Crystal & Space group & Method & Formation energy referenced to the Pnma phases of ZrPtSi and ZrPtGe [meV per atom] \\
\hline
monoclinic Zr$_{4}$Pt$_{4}$Si$_{3}$Ge & Pm & PBEsol & -2.288 \\